First-principles data

Within HSE06, the tetragonal Mg5AgIn4 (110) surface (P4/mmm) (t_film = 6.9 Å) is found to have an E_vac − E_F of 4.0 eV. Within r2SCAN, the rhombohedral Co5Pd3 (11-20) surface (R3m) (t_film = 3.9 Å) is found to have an E_vac − E_F of 4.5 eV. Within r2SCAN, the (11-20) surface of RuCoNi2 (R-3m) (5.1 Å film) (remark: doubtful) is found to have an E_vac − E_F of 4.4 eV. Within rev-vdW-DF2, the rhombohedral TiCu2Al4 (11-20) surface (R3m) (t_film = 4.2 Å) is found to have an E_vac − E_F of 4.2 eV. the triclinic Cu8GaAl2 (100) surface (P-1) (t_film = 10.6 Å) was studied in LDA, where its E_vac − E_F equals 4.7 eV. the tetragonal In10Sn4Bi (100) surface (I4/m) (t_film = 11.2 Å) was studied in r2SCAN, where its E_vac − E_F equals 4.2 eV. A (0001)-oriented slab of Au2Ag3 (≈12-Å-thick layer, film plane {111} in the underlying cubic frame, outermost Ag exchanged for Cu) was studied in r2SCAN (remark: doubtful), where its E_vac − E_F equals 4.5 eV. Within r2SCAN, the tetragonal LaTaGe (100) surface (P4/nmm) (t_film = 10.1 Å) is found to have an E_vac − E_F of 3.2 eV. Within LDA, an isolated sheet of monoclinic V2MoS6 (C2/m) (2-layer stack) is found to have an E_vac − E_F of 5.9 eV. Nb_Ti in a sheet of TiS2 (1 out of 12) was studied in rev-vdW-DF2 (remark: doubtful), where its E_vac − E_F equals 5.8 eV. Within vdW-DF-C09, the tetragonal SrPd2InSn (100) surface (P4/nmm) (t_film = 7.0 Å) is found to have an E_vac − E_F of 3.4 eV. Within HSE06, a (100)-oriented slab of La5Ir2Zn5 (approximately 12 Å thick, indexed in the ordered unit cell, with Sc on the outermost La sites) is found to have an E_vac − E_F of 3.1 eV. The (111) surface of Sc2Ir6B (Fm-3m) (9.2 Å film) was studied in LDA, where its E_vac − E_F equals 5.0 eV. A (110)-oriented slab of RuNi2Cu2Al5 (~8 Å thick, indexed on the ordered crystal's axes) was studied in HSE06, where its E_vac − E_F equals 4.8 eV. Within r²SCAN+SOC, the (111) surface of In3Sn (Pm-3m) (8.1 Å film) (remark: doubtful) is found to have an E_vac − E_F of 4.0 eV. Within HSE06, the rhombohedral Rh3Ga2Al2 (0001) surface (R-3m) (t_film = 20.2 Å) is found to have an E_vac − E_F of 4.7 eV. Within HSE06, the (110) surface of Sr2MgSn (Fm-3m) (14.2 Å film) is found to have an E_vac − E_F of 3.1 eV. Within r²SCAN+rVV10, the (001) surface of Mn3Ni2 (P4/mmm) (7.6 Å film) is found to have an E_vac − E_F of 4.1 eV. the orthorhombic TiTaMo4 (010) surface (Cmmm) (t_film = 9.5 Å) was studied in PBEsol, where its E_vac − E_F equals 4.1 eV. the orthorhombic Mg5VRh6 (010) surface (Cmmm) (t_film = 6.5 Å) was studied in vdW-DF-C09, where its E_vac − E_F equals 3.9 eV. Within MVS, the monoclinic AuSn4Sb2 (100) surface (C2/m) (t_film = 17.8 Å) is found to have an E_vac − E_F of 4.5 eV. Within HSE06, the (100) surface of HfNbSn (I4/mmm) (8.0 Å film) is found to have an E_vac − E_F of 4.4 eV. Within TASK, the tetragonal Mg3AgCu2 (110) surface (P4/mmm) (t_film = 4.4 Å) is found to have an E_vac − E_F of 3.5 eV. A sheet of WReS4 (Cm) (2 layers) was studied in rev-vdW-DF2, where its E_vac − E_F equals 4.5 eV. the tetragonal VCo8 (110) surface (I4/mmm) (t_film = 15.7 Å) was studied in r2SCAN (remark: doubtful), where its E_vac − E_F equals 4.3 eV. the tetragonal CoIn2 (101) surface (I4/mcm) (t_film = 8.4 Å) was studied in HSE06, where its E_vac − E_F equals 4.3 eV. Within LDA, the rhombohedral Zr2GaC (11-20) surface (R-3m) (t_film = 6.6 Å) is found to have an E_vac − E_F of 3.3 eV. Within PBEsol, the tetragonal Ag4Al5 (100) surface (I4/mmm) (t_film = 8.6 Å) is found to have an E_vac − E_F of 4.3 eV. A (001)-oriented slab of TaSn (thickness t ≈ 11 Å) was studied in r2SCAN, where its E_vac − E_F equals 4.1 eV. Within MS0, the (100) surface of TaVSi (P4/nmm) (8.8 Å film) is found to have an E_vac − E_F of 4.3 eV. Within LDA, the tetragonal Nb4WMo5 (110) surface (P4/mmm) (t_film = 6.8 Å) is found to have an E_vac − E_F of 4.5 eV. Within HSE06, the trigonal In2GaP2As (11-20) surface (P-3m1) (t_film = 9.5 Å) is found to have an E_vac − E_F of 5.1 eV.